Simulation summary

| crystal | case | method | remark | common logarithm of the net per-site reaction rate in s⁻¹ at 150 °C, competition from other reactions ignored | common logarithm of the net per-site reaction rate in s⁻¹ at 250 °C, competition from other reactions ignored | common logarithm of the net per-site reaction rate in s⁻¹ at 350 °C, competition from other reactions ignored | common logarithm of the net per-site reaction rate in s⁻¹ at 450 °C, competition from other reactions ignored |
|---|---|---|---|---|---|---|---|
| amorphous SiO2 with 4.1 OH per nm² | reaction BuCCH → C6H10(HO)* (in which the surface's Si-O bond parts, with what it took from the surface in brackets; BuCCH = 1-hexyne), 1.45 nm² cell, gas at 10 Pa | transition-state theory on optB88-vdW//r2SCAN+rVV10 | r2SCAN+rVV10 missed its lab check on sticking probabilities; one patch of a glass that a learned potential made; the slab has a lower form; with estimated vibrations | -15.8 | -13.0 | -11.2 | -9.9 |